Computed values

According to r²SCAN, the complex formed by O at an interstitial site and H at an interstitial site in 4H-SiC (4H polytype, charge +1, Cs symmetry, local vibrational mode: the 3rd highest of 7, mainly a stretch of C-O) has a mode KE fraction on one C (1.09 Å from defect H) of 0.57, a fraction of the mode's kinetic energy localized on the defect's O atom of 0.40 and an angle between the c axis and the displacement of the defect O atom of 67 degrees.
At the r²SCAN level, Al on Si's site next to interstitial H in Si2N2O (Cmc21) (charge 0, C1 symmetry, local vibrational mode: the 2nd highest of 2, mostly of atoms other than the defect's H, in a phonon gap) (remark: may lie within the host's longitudinal optical band) shows a fraction of the mode's kinetic energy on one N atom 1.03 Å from the defect H atom of 0.58, a fraction of the mode's kinetic energy on a nearby Si atom (larger contribution of 2 such atoms) of 0.12, a fraction of the mode's kinetic energy on a nearby Si atom (smaller contribution of 2 such atoms) of 0.11 and a fraction of the mode's kinetic energy localized on the defect's H atom of 0.07.
According to r²SCAN, H at an interstitial site in cubic Sc2O3 (charge +1, C1 symmetry, local vibrational mode: the 2nd highest of 3, a bend or wag of H across its bond to O) has a fraction of the mode's kinetic energy localized on the defect's H atom of 0.95 and an angle between ⟨100⟩ and the displacement of the defect H atom of 24 degrees.
According to r²SCAN, the complex formed by C on the O site and C on the O site in monoclinic hafnium zirconium oxide (HfZrO4) (Pc) (polar orthorhombic phase, Hf and Zr in alternate (001) planes, charge 0, at a 4-fold site of O, C1 symmetry, local vibrational mode: the only one, mainly a stretch of C-C) has a mode kinetic energy fraction on the second of the defect's two C atoms of 0.51 and a kinetic energy distribution (KED) fraction for one of the two C atoms in the defect of 0.48.
According to r²SCAN, Zr on Al's site next to interstitial H in alpha-Al2O3 (R-3c) (charge 0, C3 symmetry, local vibrational mode: the highest of 2, mainly a stretch of Zr-H) has a fraction of the mode's kinetic energy localized on the defect's H atom of 0.99 and an angle between the c axis and the displacement of the defect H atom of 0 degrees.
At the r²SCAN level, the complex formed by P on the Si site and Mg on the Si site in β-Si3N4 (P63/m) (charge -1, C1 symmetry, local vibrational mode: the 4th highest of 4 found about its light atoms, mostly of atoms other than the defect's P, in a phonon gap) (remark: further local modes may be missing) shows a fraction of the mode's kinetic energy on one N atom 1.68 Å from the defect P atom of 0.36, a fraction of the mode's kinetic energy on one N atom 1.57 Å from the defect P atom of 0.25, a fraction of the mode's kinetic energy on a nearby Si atom (larger contribution of 2 such atoms) of 0.10, a fraction of the mode's kinetic energy on a nearby Si atom (smaller contribution of 2 such atoms) of 0.09 and a fraction of the mode's kinetic energy localized on the defect's P atom of 0.04.
At the r²SCAN level, the complex formed by a native O interstitial and Al on the Zn site in monoclinic indium gallium zinc oxide (InGaZnO4) (P2/m) (Ga and Zn ordered in rows, charge -1, C1 symmetry, local vibrational mode: the 5th highest of 5 found about its light atoms, mostly of atoms other than the defect's O and Al) (remark: further local modes may be missing; may lie within the host's longitudinal optical band) shows a fraction of the mode's kinetic energy localized on the defect's O atom of 0.04.
According to r²SCAN, C on O's site next to Nb on Hf's site in monoclinic HfO2 (P21/c) (charge -1, at a 4-fold site of O, C1 symmetry, local vibrational mode: the only one, mainly a stretch of Nb-C) has a fraction of the mode's kinetic energy localized on the defect's C atom of 0.82 and a mode KE fraction on one Nb (1.92 Å from defect C) of 0.04.
According to r²SCAN, the complex formed by a vacancy on the Hf sublattice and P on the Si site in zircon-type HfSiO4 (charge -1, C1 symmetry, local vibrational mode: the highest of 2 found about its light atoms, mainly a stretch of O-P) (remark: further local modes may be missing; may lie within the host's longitudinal optical band) has a fraction of the mode's kinetic energy on one O atom 1.50 Å from the defect P atom of 0.41, a fraction of the mode's kinetic energy localized on the defect's P atom of 0.35, a mode kinetic energy fraction on O at 1.56 Å from the defect P atom (higher value of 2 such neighbors) of 0.04, a fractional contribution to the mode's kinetic energy from the smaller contributor of 2 oxygen atoms 1.56 Å from the defect's phosphorus of 0.03 and an angle between the c axis and the displacement of the defect P atom of 34 degrees.
According to r²SCAN, B on Si's site next to interstitial Na in diamond cubic Si (Fd-3m) (charge 0, C3v symmetry, local vibrational mode: the 2nd highest of 2, 2-fold degenerate) (remark: less sure, as it changed much in a smaller cell) has a fraction of the mode's kinetic energy localized on the defect's B atom of 0.15, a largest single-atom fractional contribution to the mode kinetic energy among the 3 Si neighbors 2.48 Å away from the Na of the defect of 0.14, a 2nd highest kinetic energy distribution (KED) fraction among the 3 silicon atoms 2.48 Å from the defect's sodium of 0.13, a squared amplitude of the normalised mass-weighted eigenvector on a Si atom 2.48 Å from the defect Na, 3rd largest of 3 such values of 0.12, a fraction of the mode's kinetic energy on a nearby Si atom (larger contribution of 2 such atoms) of 0.06 and a fraction of the mode's kinetic energy on a nearby Si atom (smaller contribution of 2 such atoms) of 0.05.
At the r²SCAN level, the complex formed by S on the O site and B on the Si site in low quartz (SiO2) (charge -1, C1 symmetry, local vibrational mode: the 2nd highest of 2, in a phonon gap) (remark: may lie within the host's longitudinal optical band) shows a fraction of the mode's kinetic energy localized on the defect's B atom of 0.53, a fraction of the mode's kinetic energy on a nearby Si atom (larger contribution of 2 such atoms) of 0.16, a fraction of the mode's kinetic energy on a nearby Si atom (smaller contribution of 2 such atoms) of 0.09, a mode kinetic energy fraction on O at 1.44 Å from the defect B atom (higher value of 2 such neighbors) of 0.04, a fractional contribution to the mode's kinetic energy from the smaller contributor of 2 oxygen atoms 1.44 Å from the defect's boron of 0.04 and an angle between the c axis and the displacement of the defect B atom of 73 degrees.
At the r²SCAN level, the complex formed by H at an interstitial site and Ga on the Si site in zincblende SiGe (an ordered alloy, charge 0, Cs symmetry, local vibrational mode: the 4th highest of 4 found about its light atoms, mostly of atoms other than the defect's H, in a phonon gap) shows a mode KE fraction on one Ga (1.69 Å from defect H) of 0.52, a largest single-atom fractional contribution to the kinetic energy of the mode among 3 nearby germanium atoms of 0.23, a mode kinetic energy fraction on the 2nd-largest contributor of 3 nearby Ge atoms of 0.08 and a normalised kinetic energy distribution (KED) weight of the Ge atom contributing 3rd most to the mode out of 3 nearby of 0.07.